Simulation summary

formula, symmetry, case, functional, remark, result
YHfRu2, P4/mmm, on the lattice of ScHfRu2, PBE, -, electronic DOS in a window of about ±0.2 eV centered on the Fermi energy 0.357 states/eV per atom; average v_F 7.536 10⁵ m/s
Al4Ga3As7, R3m, -, LDA, -, reciprocal of the direction-averaged inverse hole effective mass 0.122 mₑ
WNbS3Se, -, "2D sheet, +0.75% uniaxial strain in its plane, at right angles to a shortest lattice vector", PBE, doubtful, work function Φ 5.82 eV
CdTe5, Pmna, -0.5% uniaxial strain along [010], PBEsol+D3(BJ), -, electronic DOS in a window of about ±0.4 eV centered on the Fermi energy 0.510 states/eV per atom